Al(OH)2Cl·2H2O (C2/c), n-type carriers / r2SCAN + SOC / thermoelectric power (TEP) at 900 K with doping of 1e+18 per cubic centimetre: -545 μV/K / thermoelectric power (TEP) at 900 K with doping of 1e+19 per cubic centimetre: -348 μV/K / thermoelectric power (TEP) at 900 K with doping of 1e+20 per cubic centimetre: -164 μV/K
ZrPtGe (F-43m) / r2SCAN / static dielectric constant κ: 19.5
LaPdIrO6 (P-31c) / r2SCAN / phonon cut-off frequency ν_max: 693 cm⁻¹ / first moment of the normalized phonon density of states: 342 cm⁻¹ / Debye temperature from the mean lattice vibrational frequency: 657 K / maximum phonon gap width Δω_max: 60 cm⁻¹ / ZPE: 63.7 meV per atom / cv at 298 K: 0.326 J g⁻¹ K⁻¹
Ba3Cu2RuO9 (P-3m1), T = 300 K / r2SCAN / frequency at 50% cumulative lattice thermal conductivity: 66 cm⁻¹ / frequency at 90% cumulative lattice thermal conductivity: 282 cm⁻¹